We ran r2SCAN+rVV10 on the (001) surface of Mg2PdAu8 (C2/m) (18.6 Å film) and found that its mean density of states in a window of roughly ±0.2 eV centred on EF is 0.294 states/eV per atom.

When the (110) surface of Ag2Cu7 (I4/mmm) (5.8 Å film) is calculated with r²SCAN, the work function is 4.58 eV.

We ran r2SCAN+SOC on the (110) surface of ScAuAg (#107) (slab thickness = 7.4 Å) (remark: doubtful: it includes the strain energy of another functional's geometry) and found that its surface energy σ is 1.22 J m⁻².

We ran optPBE-vdW on the (110) surface of V5Pd7 (#12) (slab thickness = 10.3 Å) (remark: doubtful: it includes the strain energy of another functional's geometry) and found that its surface energy σ is 2.14 J m⁻².

We ran HSE06 on substitutional Ba on the Na site (Ba_Na) (12-fold site) in Na2Ge3P3 (#2) (1-in-8 replacement) and found that its substitution energy is -0.28 eV.

When a sheet of ZnS2C2O6F6 (#148) (N = 2 layers) is calculated with HSEsol, the theoretical E_gap is 8.03 eV.

We ran r²SCAN on Mg6CoNiAu4 (I4/mmm) and found that its mean density of states in a window of roughly ±0.4 eV centred on EF is 0.327 states/eV per atom, its spin polarization near the Fermi level is -4.81 % and its highest spin moment of any atom is 1.596 Bohr magnetons.

When a (0001) film of Sc3Zr (about 8 Å thick, with Y for the outermost Sc) is calculated with HSE12s, the mean density of states in a window of roughly ±0.2 eV centred on EF is 1.140 states/eV per atom.

When ZnGeO3 (#62) is calculated with mBEEF, the theoretical maximum gap around the Fermi energy is 2.689 eV and the theoretical energy separation between the highest filled and lowest empty states is 2.689 eV.

We ran MACE-MPA-0 (machine-learned potential) on substitutional Sb on the S site (Sb_S) in Rb2Cu2STe (#38) (1-in-6 replacement) and found that its substitution energy is 1.91 eV.

We ran r²SCAN on a (10-10) film of Ta2W9Mo (roughly 8 Å in thickness, a {211} face of the cubic parent, outermost tungsten substituted with cobalt) and found that its theoretical E_gap is 0.00 eV.

When substitutional Zn on the Ga site (Zn_Ga) (site 1 of 6) in InGa6P7 (#160) (1-in-18 replacement) is calculated with r²SCAN, the substitution energy is 0.89 eV.

When substitutional Ti on the Al site (Ti_Al) (next to 6 Al and 6 Co) in Co2Al5 (#194) (1-in-20 replacement) is calculated with PBEsol, the mean density of states in a window of roughly ±0.4 eV centred on EF is 0.315 states/eV per atom.

When Li2LaSbO4 (#74) is calculated with r²SCAN, the cell volume per atom is 13.8 Å^3/atom.

When ZrO2 (#137) is calculated with M06-SX, the theoretical E_gap is 6.41 eV. In the lab, ZrO2 (P42/nmc) shows a band gap of 5.8 eV (tetragonal).

When substitutional Li on the Zn site (Li_Zn) in NaZnP (#194) (1-in-8 replacement) is calculated with r²SCAN (remark: doubtful), the net μ_spin per cell is 0.195 Bohr magnetons and the highest spin moment of any atom is 0.027 Bohr magnetons.

We ran PET-OMat-S (machine-learned potential) on the (10-11) surface of MgAg3Ga3 (R-3) (12.2 Å film) and found that its surface energy σ is 0.64 J m⁻².

We ran HSE06 on Ir3Cu2 (#166) (remark: doubtful: it includes the strain energy of another functional's geometry) and found that its heat of formation is 0.11 eV/atom.

We ran HSE06+D3 on a sheet of α-MgCl2 (R-3m) (1 layer) and found that its electron effective mass is 0.40 mₑ.

When Mg2ZnHgTe4 (#6) is calculated with PBEsol, the hole eff. mass (directional harmonic avg.) is 0.231 mₑ, the arithmetic mean of the Voigt and Reuss shear moduli is 14.47 GPa, the VRH Young's modulus is 38.80 GPa, the highest zone-center phonon frequency of the computed cell is 268.5 cm^-1, the energy relative to the composition-weighted average of MgHgTe2 and MgZnTe2 in their Pmn21 forms is 1.916 meV/atom and the Poisson's ratio (Voigt–Reuss–Hill average) is 0.341.

We ran r2SCAN+SOC on the (11-20) surface of ZrV3C4 (#166) (slab thickness = 6.0 Å) and found that its mean density of states in a window of roughly ±0.2 eV centred on EF is 0.508 states/eV per atom.

When a neutral vacancy on the O sublattice (V_O) (site 2 of 3) in LaFe3B4O12 (#155) (calculated in a cell of 40 atoms) is calculated with r²SCAN (remark: not the ground state), the net μ_spin per cell is 28 Bohr magnetons and the highest spin moment of any atom is 3.975 Bohr magnetons.

When substitutional P on the Se site (P_Se) (site 2 of 2) in a sheet of Pt2SSe3 (1-in-12 replacement) is calculated with mTASK (remark: doubtful), the work function is 5.36 eV.

We ran vdW-DF2 on SrVSi2O7 (Cmcm) and found that its highest spin moment of any atom is 0.954 Bohr magnetons.